{"formula": "YAg2Pb2", "sg": "I4/mmm", "xc": "r2SCAN", "density of states within about 0.2 eV of the Fermi level [states/eV per atom]": 0.309, "shear modulus (Hill average) [GPa]": 11.82, "Young's modulus (Hill average) [GPa]": 33.37, "elastic constant C11 [GPa]": 74.57, "elastic constant C12 [GPa]": 55.67, "elastic constant C13 [GPa]": 54.43}